amorphous oxide with a metal composition of In:Ga:Zn = 1:4:1, Ga atom (with a share of the trapped electrons; neighbours O at 1.91, 1.93 and 1.97 Å; nearest metal Zn at 2.56 Å; 3.16 Å from the defect) at interstitial H (charge -1; as a hydroxyl; nearest metals Ga at 2.4 Å, Ga at 2.6 Å, Zn at 2.7 Å, Ga at 2.8 Å and In at 3.0 Å)
functional: r2SCAN
remark: such values missed their lab check; a learned potential made the glass; it may ionize in a larger cell; metals trap two of the electrons, and in HSE06 such forms are almost never as stable as charge +1
gallium-71 quadrupolar coupling C_Q: -16.0 MHz
quadrupolar asymmetry parameter ηQ: 0.37

amorphous In-Ga-O with In:Ga = 1:1, Ga atom (bonded to 4 O; to 5 O without the defect; 1.84 Å from the defect) at an O vacancy (charge +2; the missing O was bonded to 1 In and 2 Ga; nearest metals Ga at 1.8 Å, In at 1.9 Å, Ga at 2.9 Å, Ga at 3.2 Å and In at 3.7 Å)
functional: r2SCAN
remark: such values missed their lab check; a learned potential made the glass
gallium-71 quadrupolar coupling C_Q: 21.6 MHz
quadrupolar asymmetry parameter ηQ: 0.39

amorphous Ga-Zn-O with Ga:Zn = 1:1, Ga atom (bonded to 4 O; 2.90 Å from the defect) at an O vacancy holding one H (charge +1; as H on metal; the missing O was bonded to 1 Ga and 2 Zn; nearest metals Zn at 1.7 Å, Zn at 2.0 Å, Ga at 2.9 Å, Ga at 3.0 Å and Ga at 3.4 Å)
functional: LAK on r²SCAN geometries
remark: such values missed their lab check; a learned potential made the glass
gallium-71 quadrupolar coupling C_Q: 33.7 MHz

Ga₂O₃ in the amorphous phase, Ga atom (bonded to 4 O; to 5 O without the defect; 3.86 Å from the defect) at an O vacancy holding two H (charge +2; as one H on metal and a hydroxyl; the missing O was bonded to 3 Ga; nearest metals Ga at 1.9 Å, Ga at 2.3 Å, Ga at 2.5 Å, Ga at 2.7 Å and Ga at 2.9 Å)
functional: r2SCAN
remark: such values missed their lab check; a learned potential made the glass
gallium-71 quadrupolar coupling C_Q: 15.9 MHz
quadrupolar asymmetry parameter ηQ: 0.62